Calculated properties

r²SCAN+rVV10 predicts that Cs₂ThBrCl₅ (I4mm) has a hole mass (in the ab plane) of 3.0 m_e and a hole mass (along c) of 1.5 m_e.
r2SCAN gives cesium rubidium titanium fluoride (CsRb₂TiF₇) (P4/mbm) a hole mass (along c) of 0.80 m_e.
r2SCAN gives K₄Mo₃O₇(O₂)₄·2H₂O (P1̄) a hole mass (along a) of 7.5 m_e.
r²SCAN+rVV10 predicts that KGe2Cl5 (I4/mcm) has a hole mass (in the ab plane) of 2.6 m_e and a hole mass (along c) of 3.6 m_e.
r²SCAN+rVV10 predicts that thallium lead niobium sulfide (Tl₃Pb₂NbS₆) (C2/m) has a hole mass (at 12° from [101]) of 0.20 m_e, a hole mass (along b) of 0.44 m_e and a hole mass (at 15° from [10−1]) of 0.49 m_e.
r²SCAN+U predicts that strontium iron iridium oxide (SrFeIrO₆) (P312) has a hole mass (in the ab plane) of 24 m_e and a hole mass (along c) of 24 m_e.
r²SCAN+rVV10 gives C12H19N3O4 (Pc) a hole mass (at 3° from a) of 2.0 m_e and a hole mass (at 3° from the normal to the ab plane) of 31 m_e.
r2SCAN gives RbTa(PO₄)₂ (P3̄) a hole mass (in the ab plane) of 6.9 m_e and a hole mass (along c) of 3.5 m_e.
r2SCAN gives LaSF (P4/nmm) a hole mass (in the ab plane) of 2.3 m_e and a hole mass (along c) of 0.81 m_e.
r²SCAN+rVV10 gives Ba₅O₄(OH)₂ (P3̄m1) a hole mass (in the ab plane) of 2.4 m_e.
r²SCAN+rVV10 gives cesium silver manganese telluride (CsAgMnTe₂) (Cmme) a hole mass (along a) of 0.82 m_e, a hole mass (along c) of 2.6 m_e and a hole mass (along b) of 3.7 m_e.
r²SCAN+rVV10 predicts that potassium strontium indium arsenide (KSrInAs₂) (C2/m) has a hole mass (along b) of 0.21 m_e and a hole mass (at 4° from a) of 2.3 m_e.
r²SCAN+rVV10 gives HgInPSe (R3m) a hole mass (in the ab plane) of 0.37 m_e and a hole mass (along c) of 1.1 m_e.
r²SCAN+U+rVV10 gives VO(HPO₄)·4H₂O (P1̄) a hole mass (along a) of 2.5 m_e.
r²SCAN+rVV10 predicts that Na₃SrEu₂BiSb₂ (Amm2) has a hole mass (along a) of 0.88 m_e and a hole mass (along c) of 7.6 m_e.
r²SCAN+rVV10 gives C₅H₅Cl₂CuNO (P2₁/c) a hole mass (at 16° from the normal to the bc plane) of 23 m_e and a hole mass (along b) of 27 m_e.